Simulation summary

When O on C's site in 4H-SiC in P63mc (4H polytype, hexagonal (h) C site, charge +1, 1 unpaired electron, no free-carrier scattering, 1e20 defects/cm³, averaged over directions) is calculated with PBEsol (partly with r2SCAN force constants) + T-matrix and Boltzmann transport (remark: the same calculation in r2SCAN missed its lab check on dopants that give free carriers; leaves out scattering by the defect's spin or reorientation; from a small supercell, whose images affect the defect strongly), the lattice thermal conductivity at 300 K with defect scattering from the mass difference only is 421 W/mK.

We ran PBEsol (partly with r2SCAN force constants) + T-matrix and Boltzmann transport on an Y substitutional on Ga in gallium monoarsenide (neutral) (remark: the same calculation in r2SCAN missed its lab check; from a small supercell, whose images affect the defect strongly) and found that its κph (T = 300 K, n_def = 1 × 10¹⁷ cm⁻³) is 35.8 W/mK, its 300 K lattice thermal conductivity at a defect density of 1E18 cm-3 is 34.6 W/mK, its lattice thermal conductivity at 300 K for a defect concentration of 1 × 10¹⁹ cm⁻³ is 28.7 W/mK, its κL at 300 K with 1 × 10²⁰ defects/cm³ is 17.7 W/mK and its lattice thermal conductivity at 300 K for a defect concentration of 1 × 10²¹ cm⁻³ is 7.94 W/mK.

When a F substitutional on P in cubic boron monophosphide (neutral, F relaxed off the site, 1e20 defects/cm³) is calculated with PBEsol (partly with r2SCAN force constants) + T-matrix and Boltzmann transport (remark: the same calculation in r2SCAN missed its lab check; from a small supercell, whose images affect the defect strongly), the lattice thermal conductivity κL at 300 K for a boundary mean free path of 20 nm is 23.6 W/mK, the lattice thermal conductivity κL at 300 K for a boundary mean free path of 100 nm is 46.2 W/mK and the lattice thermal conductivity κL at 300 K for a boundary mean free path of 1000 nm is 73.7 W/mK.

When a Zr substitutional on Zn in zinc monoxide (charge +2, no free-carrier scattering, averaged over directions) is calculated with PBEsol (partly with r2SCAN force constants) + T-matrix and Boltzmann transport (remark: the same calculation in r2SCAN missed its lab check on dopants that give free carriers; the defect's scattering is probably a little low; the change in the bonds probably reaches beyond the atoms calculated), the κph (T = 300 K, n_def = 1 × 10¹⁷ cm⁻³) is 46.3 W/mK, the 300 K lattice thermal conductivity at a defect density of 1E18 cm-3 is 45.7 W/mK, the lattice thermal conductivity at 300 K for a defect concentration of 1 × 10¹⁹ cm⁻³ is 42.0 W/mK, the κL at 300 K with 1 × 10²⁰ defects/cm³ is 29.5 W/mK and the lattice thermal conductivity at 300 K for a defect concentration of 1 × 10²¹ cm⁻³ is 12.6 W/mK.

We ran HSE06 (partly with r2SCAN force constants) + T-matrix and Boltzmann transport on a Bi substitutional on Ge in zinc-blende Ge₀.₅Si₀.₅ (ordered model, charge +1, no free-carrier scattering) (remark: the same calculation in r2SCAN missed its lab check on dopants that give free carriers; the real, disordered material conducts heat much less well) and found that its κph (T = 300 K, n_def = 1 × 10¹⁷ cm⁻³) is 131 W/mK, its 300 K lattice thermal conductivity at a defect density of 1E18 cm-3 is 120 W/mK, its lattice thermal conductivity at 300 K for a defect concentration of 1 × 10¹⁹ cm⁻³ is 89.6 W/mK, its κL at 300 K with 1 × 10²⁰ defects/cm³ is 44.7 W/mK and its lattice thermal conductivity at 300 K for a defect concentration of 1 × 10²¹ cm⁻³ is 15.3 W/mK.

When an Er substitutional on Ga in IGZO in R3m, no. 160 (ordered model, neutral, 1e20 defects/cm³) is calculated with r2SCAN + T-matrix and Boltzmann transport (remark: this method missed its lab check; the real, disordered material conducts heat much less well), the κ_lat perpendicular to c at 300 K is 21.7 W/mK and the lattice thermal conductivity along the c axis at 300 K is 17.2 W/mK.

We ran HSE06 (partly with r2SCAN force constants) + T-matrix and Boltzmann transport on In on C's site in C in Fd-3m (charge -1, no free-carrier scattering, 1e20 defects/cm³) (remark: the same calculation in r2SCAN missed its lab check on dopants that give free carriers; from a small supercell, whose images affect the defect strongly) and found that its lattice thermal conductivity at 300 K with defect scattering from the mass difference only is 571 W/mK and its lattice thermal conductivity κL at 300 K including only the force-constant perturbation of the defect is 960 W/mK.

We ran HSE06 (partly with r2SCAN force constants) + T-matrix and Boltzmann transport on Te on Si's site in diamond cubic Si in Fd-3m (charge +1, 1 unpaired electron, no free-carrier scattering, 1e20 defects/cm³) (remark: the same calculation in r2SCAN missed its lab check on dopants that give free carriers; leaves out scattering by the defect's spin or reorientation; from a small supercell, whose images affect the defect strongly) and found that its lattice thermal conductivity κL at 300 K for a boundary mean free path of 20 nm is 13.2 W/mK, its lattice thermal conductivity κL at 300 K for a boundary mean free path of 100 nm is 23.4 W/mK and its lattice thermal conductivity κL at 300 K for a boundary mean free path of 1000 nm is 33.1 W/mK.

We ran PBEsol (partly with r2SCAN force constants) + T-matrix and Boltzmann transport on a Li substitutional on Al in aluminium nitride (charge -2, no free-carrier scattering, 1e20 defects/cm³, averaged over directions) (remark: the same calculation in r2SCAN missed its lab check on dopants that give free carriers; the defect's scattering is probably a little low) and found that its lattice thermal conductivity κL at 300 K including only the force-constant perturbation of the defect is 172 W/mK.

When an Y substitutional on Ge in rutile germanium(IV) oxide in P4₂/mnm, no. 136 (charge -1, no free-carrier scattering, 1e20 defects/cm³, averaged over directions) is calculated with HSE06 (partly with r2SCAN force constants) + T-matrix and Boltzmann transport (remark: the same calculation in r2SCAN missed its lab check on dopants that give free carriers), the lattice thermal conductivity at 300 K with defect scattering from the mass difference only is 51.8 W/mK.

When an As substitutional on N in β-trisilicon tetranitride in P6₃/m, no. 176 (6h N site, charge +2, As relaxed off the site, like an interstitial beside a vacancy, no free-carrier scattering, 1e20 defects/cm³, averaged over directions) is calculated with r2SCAN + T-matrix and Boltzmann transport (remark: this method missed its lab check on dopants that give free carriers; the defect's scattering is probably a little low; this method makes the pure crystal's conductivity far too high), the lattice thermal conductivity κL at 300 K including only the force-constant perturbation of the defect is 62.2 W/mK.

When N in an interstitial position in c-boron monoarsenide (charge -1, no free-carrier scattering) is calculated with r2SCAN + T-matrix and Boltzmann transport (remark: this method missed its lab check on dopants that give free carriers; rough, as an atom is too loosely held to be harmonic), the κph (T = 300 K, n_def = 1 × 10¹⁷ cm⁻³) is 1430 W/mK, the 300 K lattice thermal conductivity at a defect density of 1E18 cm-3 is 1290 W/mK, the lattice thermal conductivity at 300 K for a defect concentration of 1 × 10¹⁹ cm⁻³ is 701 W/mK, the κL at 300 K with 1 × 10²⁰ defects/cm³ is 205 W/mK and the lattice thermal conductivity at 300 K for a defect concentration of 1 × 10²¹ cm⁻³ is 71.6 W/mK.

When a Si substitutional on Ga in gallium(III) antimonide (charge +1, no free-carrier scattering, 1e20 defects/cm³) is calculated with r2SCAN + T-matrix and Boltzmann transport (remark: this method missed its lab check on dopants that give free carriers), the lattice thermal conductivity at 300 K with defect scattering from the mass difference only is 33.2 W/mK.

When Se on O's site in α-Al2O3 in R-3c (neutral, 1e20 defects/cm³) is calculated with HSE06 (partly with r2SCAN force constants) + T-matrix and Boltzmann transport (remark: the same calculation in r2SCAN missed its lab check), the κ_lat perpendicular to c at 300 K is 26.5 W/mK and the lattice thermal conductivity along the c axis at 300 K is 27.2 W/mK.

When a Zr substitutional on B in zinc-blende boron nitride (charge +1, no free-carrier scattering, 1e20 defects/cm³) is calculated with PBEsol (partly with r2SCAN force constants) + T-matrix and Boltzmann transport (remark: the same calculation in r2SCAN missed its lab check on dopants that give free carriers; from a small supercell, whose images affect the defect strongly), the lattice thermal conductivity at 300 K with defect scattering from the mass difference only is 349 W/mK.

We ran r2SCAN + T-matrix and Boltzmann transport on Mg on In's site in zinc-blende InP in F-43m (charge -1, no free-carrier scattering) (remark: this method missed its lab check on dopants that give free carriers; the defect's scattering is probably a little low; the change in the bonds probably reaches beyond the atoms calculated) and found that its κph (T = 300 K, n_def = 1 × 10¹⁷ cm⁻³) is 64.1 W/mK, its 300 K lattice thermal conductivity at a defect density of 1E18 cm-3 is 63.1 W/mK, its lattice thermal conductivity at 300 K for a defect concentration of 1 × 10¹⁹ cm⁻³ is 55.8 W/mK, its κL at 300 K with 1 × 10²⁰ defects/cm³ is 32.1 W/mK and its lattice thermal conductivity at 300 K for a defect concentration of 1 × 10²¹ cm⁻³ is 12.9 W/mK.

We ran r2SCAN + T-matrix and Boltzmann transport on a Hf substitutional on Ga in alpha-gallium sesquioxide in R3̄c, no. 167 (charge +1, no free-carrier scattering, 1e20 defects/cm³, averaged over directions) (remark: this method missed its lab check on dopants that give free carriers; the defect's scattering is probably a little low) and found that its lattice thermal conductivity κL at 300 K including only the force-constant perturbation of the defect is 15.6 W/mK.

When H in an interstitial position in bromellite (beryllium monoxide) (charge +1, no free-carrier scattering, 1e20 defects/cm³, averaged over directions) is calculated with PBEsol (partly with r2SCAN force constants) + T-matrix and Boltzmann transport (remark: the same calculation in r2SCAN missed its lab check on dopants that give free carriers; the defect's scattering is probably a little low; rough, as an atom is too loosely held to be harmonic), the lattice thermal conductivity κL at 300 K with the defect modeled as a massless force-constant perturbation is 167 W/mK.

We ran PBEsol (partly with r2SCAN force constants) + T-matrix and Boltzmann transport on Co on Mg's site in MgO in Fm-3m (charge +1, no free-carrier scattering, 1e20 defects/cm³) (remark: the same calculation in r2SCAN missed its lab check on dopants that give free carriers; the defect's scattering is probably a little low) and found that its lattice thermal conductivity κL at 300 K including only the force-constant perturbation of the defect is 48.4 W/mK.

When an As substitutional on Ga in gallium mononitride (charge +2, no free-carrier scattering, 1e20 defects/cm³, averaged over directions) is calculated with HSE06 (partly with r2SCAN force constants) + T-matrix and Boltzmann transport (remark: the same calculation in r2SCAN missed its lab check on dopants that give free carriers; the defect's scattering is probably a little low), the lattice thermal conductivity κL at 300 K for a boundary mean free path of 20 nm is 18.2 W/mK, the lattice thermal conductivity κL at 300 K for a boundary mean free path of 100 nm is 45.2 W/mK and the lattice thermal conductivity κL at 300 K for a boundary mean free path of 1000 nm is 98.5 W/mK.

When interstitial Au in diamond-cubic Ge in Fd-3m (charge +1, no free-carrier scattering) is calculated with PBEsol (partly with r2SCAN force constants) + T-matrix and Boltzmann transport (remark: the same calculation in r2SCAN missed its lab check on dopants that give free carriers; rough, as it's largely extrapolated to long waves; the host's gap nearly or wholly closes in this functional; rough, as an atom is too loosely held to be harmonic; sensitive to a small gap between the defect's levels), the lattice thermal conductivity at 300 K for a defect concentration of 1 × 10²¹ cm⁻³ is 7.57 W/mK.

We ran r2SCAN + T-matrix and Boltzmann transport on a Zr substitutional on Sn in cassiterite (tin(IV) oxide) (neutral, 1e20 defects/cm³, averaged over directions) (remark: this method missed its lab check) and found that its lattice thermal conductivity at 300 K with defect scattering from the mass difference only is 45.9 W/mK and its lattice thermal conductivity κL at 300 K including only the force-constant perturbation of the defect is 42.5 W/mK.